First-principles data

At the PBEsol + non-self-consistent spin-orbit coupling on rescaled r2SCAN geometries level, an unsupported 2.29-nm-thick nanosheet with (100) faces, made of zirconium nitride (ZrN) [Fm-3m, #225] (10 atomic layers) shows an electronic density of states at the Fermi energy, N(E_F) of 0.332 states/(eV atom). According to PBE0-D3(BJ) on r2SCAN+rVV10 geometries, the reaction Si-O + HBr → Si-Br + H-O of one molecule with one Si-O bond in normal-density amorphous SiO2 generated by bond switching (at one 1.62 Å bond picked for a low transition state, with the attacked Si bonded to 4 O, and the leaving O to 2 Si at an angle of 122° to the bond) (remark: the glass is a bond-switching model) has a calculated E_g(Γ) before the molecule arrives of 8.31 eV and a calculated E_g(Γ) of the cell in the reactant complex of 7.03 eV. According to HSE06 on r2SCAN geometries, Cu on Si's site at the Frank partial of interstitial type in Si [Fd-3m] (Burgers vector 1/3⟨111⟩, line along ⟨110⟩, fault plane (111), core structure: 5/7 ring, with every atom fourfold, one defect per 15.4 Å of line) (remark: not checked against measurements) has a thermodynamically stable defect charge state at the core, midgap Fermi level of -1 e, an equilibrium charge state q in the bulk for E_F = E_VBM + E_g/2 of -1 e, a Fermi level above the bulk VBM at which the defect in the bulk changes between charge states +1 and 0 of 0.17 eV, a Fermi level above the bulk VBM at which the defect in the bulk changes between charge states 0 and -1 of 0.45 eV and a Fermi level above the bulk VBM at which the defect in the bulk changes between charge states -1 and -2 of 0.97 eV. At the transition-state theory with Eckart tunneling on CCSD(T)//ωB97X-D3(BJ) level, the gas-phase oxidative-addition pathway from IrCl(CO)2 + CH3CH2I to Ir(C2H5)ClI(CO)2 (remark: the same calculation in ωB97M-V missed its lab check on rates; may be far slower at low pressure; backside and radical paths weren't searched; its basis overbinds saddles with such heavy atoms, so the barrier is probably too low) shows a log10 k at 100 °C (high-pressure limit, k in cm³ molecule⁻¹ s⁻¹) of -15.9, a log10 k at 200 °C (high-pressure limit, k in cm³ molecule⁻¹ s⁻¹) of -15.8, a log10 k at 300 °C (high-pressure limit, k in cm³ molecule⁻¹ s⁻¹) of -15.7 and a log10 k at 400 °C (high-pressure limit, k in cm³ molecule⁻¹ s⁻¹) of -15.6. According to rev-vdW-DF2, the reaction Ru(acac)2(CO)2* → Ru(acac)2(CO)* + CO* on Al-terminated RuAl(100) precovered with 4.3 C2H5 per nm² (1.61 nm² cell, acac: acetylacetonate) (remark: this method missed its lab check on clean surfaces' barriers) has an activation energy from the adsorbed reactant of 2.20 eV and a transition-state energy referenced to the vapour-phase reactant of 0.58 eV. At the PBEsol on rescaled r2SCAN geometries level, an Ar interstitial in tungsten carbide (WC) [P-6m2, #187] (another low site, Ar takes a site of C and pushes that atom out, Ar next to 6 W and 3 C, host C displaced off the lattice sites, 0.43 Å from the nearest ideal C site) (remark: not checked against measurements; the small cell strains the interstitial, raising its energy) shows a relative energy E_rel with respect to the site most favoured by r2SCAN (Ar with 6 W and 9 C neighbours, host C pushed off its lattice site, no zero-point correction) of -0.31 eV. According to GGA-PBEsol, wurtzite BeO doped with 33.3% Zn on the cation sites (stress-free, one quasi-random Be32Zn16O48 cell, uniform polarization reversal through the layered hexagonal structure) has a P_s = ΔP/2 along the c axis of 108.8 μC/cm2. According to DD-r2SCAN, a complex of As substituting for Si and a H interstitial in 4H-silicon carbide [P6_3mc, #186] (on the quasi-cubic site of Si, net spin 1 μB at charge +1 and 0 μB at charge 0, in a metastable form at charge 0) (remark: one charge is never the lowest (negative U)) has a configuration-coordinate difference ΔQ between the q = +1 and q = 0 equilibrium geometries of 1.38 amu^½ Å and a peak atomic displacement for the +1/0 charge-state pair of 0.25 Å. At the RPBE//r2SCAN+rVV10 level, the reaction Sn* + 4 F* + 4 HCOOH(g) → Sn vacancy + Sn(HCOO)4(g) + 4 HF(g) at a top Sn atom (originally bonded to 6 F) on SnF4(001) (1.65 nm² cell) (remark: r2SCAN+rVV10 missed its lab check on which materials etch) shows an overall reaction energy per atom removed of 1.85 eV. At the r2SCAN+rVV10 level, the reaction B-N + HBr → B-Br + H-N of one molecule with one B-N bond in amorphous sp² network of BN (at one 1.48 Å bond picked for a low product, with the attacked B bonded to 3 N, and the leaving N to 3 B at angles of 102° and 143° to the bond) (remark: this method missed its lab check on reaction energies; the glass is a bond-switching model; other bonds change too; the molecule splits at another bond first) shows a ΔG_rxn (25 °C, each gas at 1 bar) of -1.39 eV, a ΔG_rxn (400 °C, each gas at 1 bar) of -0.80 eV and a ΔG_rxn (900 °C, each gas at 1 bar) of -0.03 eV. According to HSE, a Si3≡Si• dangling bond near the HfSiO4/Si(001) interface (0.5 Å into the Si from interface 2, the lower (001) face of Si against HfSiO4, total charge 0, reaction: Si• + HCl → Si-Cl + H) (remark: one path at one site in one model; the released atom ends up bonded, not free; not checked against measurements) has an IS energy referenced to the separated reactants, neutral dangling bond and gas-phase HCl of 0.42 eV and a final-state energy on the reaction path, measured from the unreacted neutral dangling bond and isolated HCl of -0.90 eV. At the DD-PBE0 on HSE06 geometries level, Se substituting for O in monoclinic zirconium dioxide (charge -1, spin 1/2, on the O site with 3 Zr at a mean 2.09 Å, about C1 symmetry, nucleus: Zr with 6 O at 2.14 to 2.27 Å and 1 Se at 2.49 Å, with the most spin) (remark: not checked against measurements) shows a quadrupolar coupling constant of ⁹¹Zr of -27.4 MHz. According to r²SCAN, an O atom (bonded to 2 In and 1 Ga; to 3 In and 1 Ga without the defect; 2.69 Å from the defect) at an O vacancy holding one H (charge -1; as H on metal; the missing O was bonded to 2 In and 1 Ga; nearest metals Ga at 1.6 Å, In at 1.6 Å, In at 2.8 Å, Ga at 3.2 Å and Zn at 3.5 Å) in amorphous In-Ga-Zn oxide (In:Ga:Zn = 2:1:2) (remark: not checked against measurements; a learned potential made the glass; it may ionize in a larger cell; metals trap two of the electrons, and in HSE06 such forms are almost never as stable as charge +1; without the cell's charged background, about 0.2 eV higher per unit of positive charge; with the core hole its sign may differ) has an initial-state ΔBE(O 1s) vs. the O mean in the defect-free film of -0.18 eV and an initial-state O 1s core-level shift (CLS) from the same atom's binding energy in the pristine structure of -0.24 eV. At the HSE level, interstitial H near the interface of amorphous Al2O3 on β-Ga2O3(-201) (4.7 Å into the amorphous Al2O3 from interface 1, bonded to 1 O at charge +1, bonded to 2 Al at charge -1) (remark: one site in one model; its depth differs with its charge; this method missed its lab check) shows an effective correlation energy U_eff at charge state 0 of -3.38 eV. According to HSE, Mg-vacancy-assisted migration of Mg-site Sc in rocksalt magnesium oxide (path: the lowest for long-range travel, charge -1) (remark: not checked against measurements) has a migration energy ΔE_m of 2.98 eV, a migration volume ΔV_m = ∂E_m/∂P of 3.9 Å^3, a lowest slope of migration energy vs. tensile biaxial strain in the (001) plane among hop orientations of -158 meV/%, a highest slope of migration energy vs. tensile biaxial strain in the (001) plane among hop orientations of -5 meV/%, a minimum strain derivative of the migration barrier over orientations, uniaxial stress along [110] (tensile strain positive) of -198 meV/% and a maximum strain derivative of the migration barrier over orientations, uniaxial stress along [110] (tensile strain positive) of 48 meV/%. At the rev-vdW-DF2 level, an ordered monolayer of the sulfonic acid C4H10O3S (R-SO3H → RSO3* + H*, R = butyl, H* on a surface anion) on bare (10-10)-oriented AlN surface (2.59 molecules per nm², 2 per cell) (remark: this kind of calculation missed its lab check; such tilts were far too large) shows an average tail tilt angle from the surface normal of 58 °. According to r2SCAN + Landauer transport, Mn replacing Ni at a (101) twin boundary in NiSi (MnP-type) (0.99 solute atoms per nm²) (remark: this method missed its lab check on pure metals' clean boundaries; a lower structure may exist; the solute hardly binds there; the solute's site lies off the boundary plane; the functionals differ widely on the added resistance; what a magnetic solute adds depends strongly on the functional; may not be converged) has a solute-induced increase in specific grain boundary resistance of -0.17 fΩ m², a Sharvin-corrected specific resistance of 1.51 fΩ m², a mean reflection coefficient for electrons of 48.5 % and a Landauer conductance per unit area of 0.3214 ×10¹⁵ S/m². At the HSE06 on r2SCAN geometries level, an In atom (bonded to 5 O; 3.98 Å from the defect) at an O vacancy (charge +2; the missing O was bonded to 4 In; nearest metals In at 2.2 Å, In at 2.3 Å, In at 2.4 Å, In at 2.8 Å and Zn at 3.2 Å) in non-crystalline In-Zn oxide of metal composition In:Zn = 1:1 (remark: such values missed their lab check, which had only other elements; a learned potential made the glass) shows a QCC C_Q for In-115 of 237 MHz. At the r2SCAN-D4/SMD//B3LYP-D4 with no outer waters level, the aqueous conversion of [Ba(C2H7O7P2)(H2O)6]⁺ (dodecahedral, singlet, ligand bound by 2 phosphoryl O, protonated at alcohol O and phosphoryl O ×3) to [Ba(C2H7O7P2)(H2O)5]⁺ (dodecahedral, singlet, ligand bound by 1 alcohol OH and 2 phosphoryl O, protonated at coordinated alcohol O and phosphoryl O ×3) (balanced by liquid water; ligand, in any protonation state: 1-hydroxyethane-1,1-diphosphonate) (remark: not checked against measurements) shows a Gibbs energy change under standard-state conditions at 25 °C of 4.1 kJ/mol. At the r²SCAN level, Cu_Zn at the Se core of the 30° Shockley partial dislocation in zinc selenide (ZnSe) [F-43m, #216] (Burgers vector 1/6⟨112⟩, line along ⟨110⟩, glide plane (111), lowest core structure found, one defect per 16.0 Å of line) shows a distance between copper and its closest atom in the bulk, charge -1 of 2.41 Å and a Lowdin charge of Cu, bulk defect in charge state -1 of 0.65 e. According to HSE, a complex of C substituting for Al and Mg substituting for Al in α-aluminum oxide [R-3c, #167] (charge +3, spin 3/2, about C1 symmetry, nucleus: O with 3 Al at 1.87 to 2.01 Å, 2.75 Å from the atom with the most spin) (remark: the ground state is unsure) has a Fermi contact hyperfine coupling a_iso of ¹⁷O of -18.3 MHz, an electron–nuclear dipolar coupling constant T for ¹⁷O (A∥ = A_iso + 2T) of -37.0 MHz, a ¹⁷O quadrupolar coupling constant C_Q of -11.0 MHz, an asymmetry parameter η of 0.19, a Voronoi spin population of the atom of 0.719 electrons and a s-orbital spin population in the atom's PAW sphere of 0.012 electrons. According to r²SCAN, H_i in a-Sn-Zn-O (Sn:Zn = 2:1) (charge +1, as a hydroxyl whose O is bonded to Sn at 2.12 Å, Sn at 2.13 Å, with the next O 1.73 Å from H) (remark: a learned potential made the glass; this method's wavenumbers just missed their lab check) has a harmonic O–H stretch wavenumber of 3255 cm⁻¹, a R_O-H of 0.989 Å and a QTAIM charge of H of 0.63 e. According to optB88-vdW//rev-vdW-DF2, SiH2SiH2 adsorbed on the Si-terminated Mo3Si(110) surface pre-covered by 17.7 F nm⁻² (1.35 nm² cell) (remark: the same calculation in rev-vdW-DF2 missed its lab check on clean surfaces; the surface itself rearranges; only a state on top of the layer, and a chemisorbed one may have been missed) has a formation energy relative to SiH4(g) and H2(g) of 1.71 eV. At the r2SCAN on HSE06 geometries level, a complex of Y substituting for Hf and a Li interstitial in monoclinic hafnia [P2_1/c, #14] (charge +1, spin 1/2, about C1 symmetry, nucleus: Y with 7 O at 2.16 to 2.35 Å, part of the defect, 2.28 Å from the atom with the most spin) (remark: a lower, rearranged state exists) shows a Voronoi spin population of the atom of -0.006 electrons.